| Compound | System | Functional | Shortest Re–Re bond [Å] | Largest bond length d(Re–Re) [Å] |
|---|---|---|---|---|
| adsorbate-free Re(0001) | surface Re atom (bonded to 9 Re; level with the surface's top heavy atom; one of 16 alike) | r2SCAN+rVV10 | 2.63 | 2.75 |